DFT results

KNaLu₂O₄ (#166)
functional: r2SCAN
magnetic moment per atom: 0.00 Bohr magnetons per atom

LaCuGaGe2 (I4mm)
functional: r2SCAN
magnetic moment per atom: 0.00 Bohr magnetons per atom

Ba₂Pt₂H (#71)
functional: r2SCAN
magnetic moment per atom: 0.00 Bohr magnetons per atom

OsAl₃ (#194)
functional: r2SCAN
magnetic moment per atom: 0.00 Bohr magnetons per atom

iodine(V) fluoride (IF₅) (#107)
functional: vdW-DF-cx
magnetic moment per atom: 0.00 Bohr magnetons per atom

Pt₂BeZn (#225)
functional: PBE
magnetic moment per atom: 0.00 Bohr magnetons per atom

Mg₄Ni₃Si₄ (#6)
functional: r2SCAN
magnetic moment per atom: 0.00 Bohr magnetons per atom

RbNa₂VO₄ (#121)
functional: r2SCAN
magnetic moment per atom: 0.00 Bohr magnetons per atom